Simulation summary

Ca₂Mg₄PdPt₃ in Amm2, no. 38
functional: r2SCAN meta-GGA
density: 7.027 g/cm³
mean distance to the nearest neighbour: 2.745 Å
lattice constant a: 5.887 Å
lattice constant b: 5.889 Å
lattice constant c: 11.85 Å
mean distance from Pt to its 5 nearest neighbours: 2.648 Å

HfSnSSe₃ in Cm, no. 8
functional: r2SCAN+D3(BJ)
density: 6.244 g/cm³
mean distance to the nearest neighbour: 2.645 Å
lattice constant a: 6.503 Å
lattice constant b: 3.754 Å
lattice constant c: 12.33 Å
β of the conventional cell: 90.00 °

Zr₂BiAsSe₂ in Cm, no. 8
functional: r2SCAN meta-GGA
density: 7.610 g/cm³
mean distance to the nearest neighbour: 2.722 Å
mean distance from As to its 6 nearest neighbours: 2.827 Å
mean distance from Bi to its 6 nearest neighbours: 2.984 Å

LiVOsSn in F-43m, no. 216
functional: r2SCAN meta-GGA
density: 10.31 g/cm³
mean distance to the nearest neighbour: 2.677 Å
lattice constant a: 6.183 Å
mean distance from the Sn site to its 8 nearest neighbours: 2.677 Å